With HSE06 hybrid DFT, we obtain for Si-site Rh in 3C-carborundum (F-43m) (3C polytype, charge 0, spin 1/2, about C3v symmetry, nucleus: C with 4 Si at 1.89 Å, 5.68 Å from the atom with the most spin) a principal ¹³C hyperfine value (smallest in size) of 4.65 MHz, a principal ¹³C hyperfine value (middle in size) of 4.65 MHz, a principal ¹³C hyperfine value (largest in size) of 4.92 MHz and a core-polarization part of the isotropic ¹³C hyperfine coupling of 0.11 MHz.
With r2SCAN meta-GGA, we obtain for P-for-W substitution at the CSL interface of tetragonal WSi2(110) and WC-type TaN(0001) (Ta-terminated) (substituting on the most open W site, one solute atom per 0.71 nm², matched at 4:9 surface cells, rotated by 0.2°, TaN strained by 3.1% and 2.3%) (remark: not checked against measurements; an idealized interface, with no sites tried inside the TaN) a segregation energy from a substitutional site in bulk WSi2 (negative if bound) of -3.76 eV.
With scalar-relativistic r²SCAN, we obtain for a neutral Os atom interacting with a neutral Tl atom in vacuum (lowest electronic state found) an energy of the next electron configuration found above the lowest (0.45 Å apart) of 0.78 eV, an energy of the next electron configuration found above the lowest (1 Å apart) of 0.59 eV, an energy of the next electron configuration found above the lowest (1.1 Å apart) of 0.03 eV, an energy of the next electron configuration found above the lowest (1.2 Å apart) of 0.06 eV, an energy of the next electron configuration found above the lowest (1.3 Å apart) of 0.10 eV and an energy of the next electron configuration found above the lowest (1.4 Å apart) of 0.26 eV.
With r²SCAN with HSE06 band edges, we obtain for Cu-site Pb in dicopper oxide (Cu2O) (Pn-3m) (with the pure elements as reservoirs) (remark: not converged with the cell's size; not checked against measurements) a formation energy with Fermi level in mid gap of 0.45 eV and a most stable charge with Fermi level in mid gap of 1 e.
Calculations on SiHI2 adsorbed on Si-terminated tetragonal WSi2(112) precovered with 4.8 CH3 per nm² (1.24 nm² cell) with rev-vdW-DF2 (remark: this method missed its lab check on clean surfaces; the surface itself rearranges; the layer rearranges into a higher form than its reference, and a lower one may exist) yield a formation energy (against HI(g), SiH4(g) and H2(g)) of -1.53 eV.
Calculations on polar orthorhombic (Pca21) Hf0.5Zr0.5O2 with Ti on 12.5% of the cation sites ((111) film at -2% biaxial strain, one quasi-random Hf14Zr14Ti4O64 cell, lowest unconstrained path found for polarization reversal in 32 formula units) with r2SCAN meta-GGA (remark: not checked against measurements) yield a switching barrier of 22.0 meV per formula unit.
With PBEsol + Landauer transport, we obtain for Ti substituting for Al at the Σ5 (210)[001] symmetric tilt grain boundary in CsCl-type NiAl (2.73 solute atoms per nm²) (remark: the same calculation in r2SCAN missed its lab check on pure metals' clean boundaries; may not be converged) a specific resistance added to the clean boundary's of 0.189 fΩ m², a specific resistance of 0.972 fΩ m², a mean electron reflection probability of 49.9 % and a Landauer conductance per area of 0.5129 ×10¹⁵ S/m².
Calculations on an O vacancy with added H near the interface of amorphous Al2O3 on β-Ga2O3(-201) (0.7 Å into the amorphous Al2O3 from interface 2) with r2SCAN meta-GGA (remark: one site in one model; not checked against measurements) yield a binding energy (positive if bound) relative to a free H atom (charge +1 before and after) of 3.45 eV and a binding energy (positive if bound) relative to a free H atom (Fermi level at the CBM of β-Ga2O3) of 3.26 eV.
With HISS, we obtain for O-site S in ordered Hf0.5Zr0.5O2 (Pc) (on the O site with 2 Hf + 1 Zr neighbours at a mean 2.11 Å, net spin 0 μB at charge +2 and 1 μB at charge +1, in a metastable form at charge +1) (remark: a lower electronic state was found; one charge is never the lowest (negative U); the carrier changes its orbital on the way; one vibration describes it poorly; the host also self-traps holes; such barriers missed their lab check, and real ones can be far lower) a classical capture barrier from the configuration-coordinate curves (hole capture at charge +1) of 0.00 eV and a Marcus capture barrier (hole capture at charge +1) of 0.00 eV.
With r2SCAN meta-GGA, we obtain for interstitial H in amorphous In-Al-O with an In/Al atomic ratio of 2/1 (mean over sites) (remark: a learned potential made the glass; not checked against measurements; the RPA puts such levels lower in energy) a transition level below conduction band (+1/-1, counting only the hydride at -1) of -0.92 eV.
Calculations on Ni(CH2CHCH2)2* on Ni/Si-terminated NiSi(111) precovered with 1.7 CH2CHCH2/nm² (1.16 nm² cell) with RPBE//rev-vdW-DF2 (remark: the same calculation in rev-vdW-DF2 missed its lab check on clean surfaces; the layer rearranges into a higher form than its reference, and a lower one may exist; it binds differently on the clean surface) yield a change in adsorption energy from the clean surface (positive if weaker) of 1.39 eV.
With transition-state theory on r²SCAN+rVV10, we obtain for one NO molecule in amorphous SiO2 with one OH group to six Si (modelled as Si36O75H6) (remark: not checked against measurements; the glass is a bond-switching model; the search can miss sites where the gas takes an electron or reacts; uncertain by an order of magnitude or more; a real film may be far more permeable; in some cells the top is approximate, as no saddle converged, or what the saddle joins is unconfirmed) a log10 of the permeability in mol/(m s Pa) (dilute gas, 25 °C, median over 5 cells) of -24.0, a log10 of the permeability in mol/(m s Pa) (dilute gas, 200 °C, median over 5 cells) of -20.8 and a log10 of the permeability in mol/(m s Pa) (dilute gas, 400 °C, median over 5 cells) of -19.0.
With r²SCAN+rVV10//rev-vdW-DF2, we obtain for the reaction CH2C(O)CCHCHC* → CHC(O)CCHCHC* + H* on Pt(111) (remark: not checked against measurements) a reaction energy (each species adsorbed separately) of -0.05 eV.
Calculations on gaseous FeI(CO) (name: carbonyliodoiron) with binary-encounter-Bethe (BEB) theory on G0W0 levels//ωB97X-D3(BJ) (remark: not checked against measurements) yield an electron-impact ionization rate coefficient (Maxwellian electrons, kT = 2 eV) of 6.7e-16 m³/s, an electron-impact ionization rate coefficient (Maxwellian electrons, kT = 3 eV) of 4.2e-15 m³/s, an electron-impact ionization rate coefficient (Maxwellian electrons, kT = 5 eV) of 2.2e-14 m³/s and an electron-impact ionization rate coefficient (Maxwellian electrons, kT = 10 eV) of 9.5e-14 m³/s.
With LC-ωPBE-D3(BJ)/SMD//B3LYP-D4, we obtain for the aqueous hydrolysis of the Si-O bond of Si(NH2)3-OSiH3 (SiON cluster model) assisted by NH3 (3 further explicit waters, etchant at 1 mol/L, associative path) (remark: this method missed its lab check; probably overstates the barrier, as another protonated group would leave first) a Gibbs energy barrier at 25 °C (largest rise from the reactants or any minimum reached first, even off the path) of 78.4 kJ/mol and a log10 of the Eyring rate per bond in s⁻¹ (25 °C, 1 mol/L of etchant) of -0.9.
With TASK, we obtain for substitutional vanadium on the silicon site in the vicinity of the polar-face 4H-SiC/SiO2 interface (1.3 Å into the 4H-SiC from interface 2, the C face, (000-1), of 4H-SiC against SiO2, at a site bonded to 4 C) (remark: one site in one model) a transition level above valence band of 4H-SiC (+1/0) of 0.99 eV and a transition level above valence band of 4H-SiC (0/-1) of 2.08 eV.
Calculations on an ordered monolayer of the thiol C12H23F3S (R-SH → RS* + H*, R = 12,12,12-trifluorododecyl, H* on a surface anion) on bare rutile TiO2(110) (3.49 molecules per nm², 2 per cell) with r²SCAN+rVV10 on rev-vdW-DF2 geometries (remark: this kind of calculation missed its lab check; sensitive to the slab's thickness; such changes were mostly too negative) yield a change in work function on coating (the step in the vacuum level, with no band bending) of 0.57 eV.
Calculations on the band of the bend of NH bonded to two Si (mixed with the antisymmetric Si-N stretch of NH bonded to two Si; one mode per cell) at the reacting site after the step O-H* + Hf(NMe2)4 → O-Hf(NMe2)3* + HNMe2 on β-Si3N4(0001) with 6.0 OH and 6.0 NH per nm² (1.5 nm² cell) with rev-vdW-DF2 (remark: such values missed their lab check in r2SCAN+rVV10; the product may have lower forms) yield a harmonic wavenumber of 1143 cm-1.
Calculations on the band of the antisymmetric deformation of CH3 bonded to Si (6 modes per cell) at the reacting site after the step S-H* + SiMe3(NMe2) → S-SiMe3* + HNMe2 on H2S/zb-ZnS(110) (one molecule per top-layer Zn, 1/3 dissociated into SH and H) (1.2 nm² cell) with r²SCAN+rVV10 (remark: not checked against measurements; the product may have lower forms) yield an infrared intensity (per cell, field normal to the surface) of 7.7 km/mol.
With ωB97M-V/SMD//B3LYP-D4 with 12 explicit outer waters, we obtain for aqueous [Cr(CH3N5)2(OH)2(H2O)2]⁺ (octahedral, quartet, ligand bound by 2 ring N, protonated at ring N ×2; ligand, in any protonation state: 5-aminotetrazolate) a total intrinsic atomic orbital charge on the outer waters of 0.18 e.
With r2SCAN meta-GGA, we obtain for CdTe (F-43m) with Li on 6.25% of the Cd sites (9.0×10²⁰ cm⁻³) (periodic array of neutral dopants, at the undoped r2SCAN+rVV10 lattice, no spin-orbit coupling) (remark: the same calculation in HSE06 missed its lab check) a rise of the absorption edge (undoped host with as many holes in rigid bands) of 0.386 eV, an optical effective mass (undoped host with as many holes in rigid bands) of 0.637 m_e and a unscreened plasma energy (undoped host with as many holes in rigid bands) of 1.40 eV.
With RPBE//rev-vdW-DF2, we obtain for the reaction CCC* → C2* + C* on Al-terminated D023-ZrAl3(110) (remark: not checked against measurements) a reaction energy (each species adsorbed separately) of 1.50 eV.
With RPBE on rescaled r²SCAN geometries, we obtain for a free-standing (10-11) slab, 2.95 nm thick, of rhenium (Re) (P6_3/mmc) (28 atomic layers, both faces Re-terminated and cut 0.35 Å above the next layer, 300 K, current along [1-210]) (remark: not checked against measurements) a ballistic conductance per width (Fermi level shifted by -0.2 eV) of 35.7 G₀/nm, a ballistic conductance per width (Fermi level shifted by -0.1 eV) of 35.4 G₀/nm, a ballistic conductance per width (Fermi level shifted by +0.1 eV) of 35.2 G₀/nm and a ballistic conductance per width (Fermi level shifted by +0.2 eV) of 34.9 G₀/nm.
Calculations on neutral Ta–O bond hydrolysis in TaO(OH)2–OTaO(OH)2 (Ta2O5 cluster model) in water (2 further explicit waters, in pure water, hydrolysis) with PBE0-D3(BJ)/SMD//B3LYP-D4 (remark: this method missed its lab check; includes the metal's uptake of water; the metal may hold too few waters; forms with a further bridge, which can be much lower, were left out) yield a Gibbs energy of the reactant complex relative to the separated reactants (25 °C) of -51.7 kJ/mol and a Gibbs energy of the product complex relative to the separated reactants (25 °C) of -8.4 kJ/mol.